First-principles data

GaAlN2 (Pmc2_1)
functional: hybrid DFT (HSE06)
theoretical lowest direct band-gap energy E_dir: 4.328 eV